Calculated properties

When Ba2CdH6 (I4/mmm) is calculated with SevenNet-l3i5 (machine-learned potential), the K0 is 37 GPa. We ran r²SCAN on CrNi3S4 (No. 215) and found that its K0 is 65 GPa. When Pd9AlSn2 (No. 123) is calculated with MACE-MPA-0 (machine-learned potential), the K0 is 147 GPa. We ran PET-MAD-S 1.6+D3(BJ) (machine-learned potential) on Hf2Ti2SnS10 (C2/m) and found that its K0 is 38 GPa. We ran GGA-PBEsol on Mn4P2O9 (No. 62) and found that its K0 is 85 GPa. When Ca2BiI (No. 166) (constrained to the Sr2BiI lattice) is calculated with GGA-PBEsol, the K0 is 14 GPa. When Al5N4P (I-4m2) is calculated with MACE-MPA-0 (machine-learned potential), the K0 is 163 GPa. When La4ScSbSe2 (P2/m) (on the lattice of La4BiSbSe2) is calculated with r²SCAN, the K0 is 50 GPa. When Ir2Ga2Sn (P-3m1) is calculated with GGA-PBEsol, the K0 is 162 GPa. When Rb3MnH6 (No. 225) is calculated with r²SCAN, the K0 is 25 GPa. When Ti5Ag3 (P4/mmm) is calculated with GGA-PBEsol, the K0 is 121 GPa. We ran r²SCAN on Rb2PbBr2I2 (No. 139) and found that its K0 is 14 GPa. When Co2In (P63/mmc) is calculated with PET-OMat-S (machine-learned potential) (remark: doubtful: the cell is unstable against strain in DFT), the K0 is 132 GPa. When Be2Sn2P3Sb (No. 5) (constrained to the Be2Sn2P3As lattice) is calculated with r²SCAN, the K0 is 90 GPa. When SrLiBi (P-6m2) is calculated with HSE, the K0 is 30 GPa. When Fr2TiH6 (No. 164) is calculated with GGA-PBEsol, the K0 is 14 GPa. We ran MACE-MPA-0 (machine-learned potential) on RuCo2NiRhAl5 (No. 38) and found that its K0 is 191 GPa. We ran HSE12s on TaPd2In (P4/mmm) (remark: doubtful: the cell is unstable against strain in DFT) and found that its K0 is 151 GPa. When Ti3Ru5 (No. 123) is calculated with r²SCAN, the K0 is 241 GPa. When Pb3Sn2HgTe6 (No. 12) is calculated with HSE, the K0 is 43 GPa. When IrNi6Cu (No. 123) is calculated with SevenNet-0 (machine-learned potential), the K0 is 231 GPa. When BaScGeF (No. 129) (constrained to the BaScSiF lattice) is calculated with GGA-PBEsol, the K0 is 45 GPa. When AgScSiSe4 (I-4) is calculated with GGA-PBEsol, the K0 is 33 GPa. We ran GGA-PBEsol on Ba2CoCuN (No. 123) and found that its K0 is 64 GPa.